According to HSE06 on r2SCAN geometries, an O atom (bonded to 2 In, 1 Ga and 1 Zn; 3.90 Å from the defect) at an O vacancy (charge 0; the missing O was bonded to 2 Ga and 1 Zn; nearest metals Ga at 1.4 Å, Zn at 1.4 Å, Ga at 2.1 Å, Zn at 3.5 Å and Zn at 3.6 Å) in InGaZnO<sub>4</sub> (amorphous, quench rate = 3 K/ps) (remark: such values missed their lab check; a learned potential made the glass) has a ¹⁷O C_Q of -2.67 MHz.